First-principles data

Calculations on a (11$\bar{2}$0)-oriented GaZr$_2$N surface (space group No. 160) (9.7 Å film) with SevenNet-l3i5 (machine-learned potential) yield a surface energy of 1.17 J/m². Calculations on a (110)-oriented GaCuGe surface (space group No. 216) (6.1 Å film) with PET-MAD-S 1.6 (machine-learned potential) yield a surface energy of 0.90 J/m². Calculations on a (10$\bar{1}$0)-oriented Ni$_3$Ti$_3$GeSi$_2$ surface (space group No. 189) (21.0 Å film) with LDA (remark: doubtful: it includes the strain energy of another functional's geometry) yield a surface energy of 3.04 J/m². Calculations on a (10$\bar{1}$0)-oriented Zn$_2$Sr surface (space group No. 194) (10.0 Å film) with MACE-MPA-0 (machine-learned potential) yield a surface energy of 0.47 J/m². With GGA-PBEsol, we obtain for the (100) surface of Y5SbBi4 (space group I4/m) (9.8 Å film) a surface energy of 0.83 J/m². With PET-MAD-S 1.6 (machine-learned potential), we obtain for a (110)-oriented ordered TlBr$_{0.8}$I$_{0.2}$ surface (space group No. 139) (13.3 Å film) a surface energy of 0.07 J/m². With MACE-MPA-0 (machine-learned potential), we obtain for the (100) surface of Zr3W3N4 (space group C2) (15.7 Å film) a surface energy of 1.73 J/m². With GGA-PBEsol, we obtain for a (0001)-oriented Sn$_3$Ni surface (space group No. 176) (7.9 Å film) a surface energy of 0.70 J/m². Calculations on the (001) surface of Y3Sc2 (space group C2/c) (8.3 Å film) with HSE (remark: doubtful: it includes the strain energy of another functional's geometry) yield a surface energy of 1.26 J/m². Calculations on a (11$\bar{2}$0)-oriented BiGa$_4$In surface (space group No. 191) (9.5 Å film) with HSE (remark: doubtful: it includes the strain energy of another functional's geometry) yield a surface energy of 0.36 J/m². Calculations on a (10$\bar{1}$0)-oriented Al$_3$PdMg$_3$Ge$_2$ surface (space group No. 189) (5.8 Å film) with r2SCAN+rVV10 (remark: doubtful: it includes the strain energy of another functional's geometry) yield a surface energy of 1.17 J/m². Calculations on a (0001)-oriented Al$_3$Ti$_4$ surface (space group No. 176) (4.5 Å film) with HSE (remark: doubtful: it includes the strain energy of another functional's geometry) yield a surface energy of 1.93 J/m².